DFT results

crystal	space group	case	theory	total spin moment per cell [μB]	largest single-site spin moment (m_max) [μB]
Mg3Zn3S4Se2	Cm	As substituting for Se (next to 2 Mg and 2 Zn), 1 in 6	EV93	0.995	0.335
Ga2SeS	-	neutral antisite selenium on the gallium sublattice (next to 1 Ga, 1 S and 2 Se) in a sheet, 32-atom supercell	PBEsol+D3	1	0.233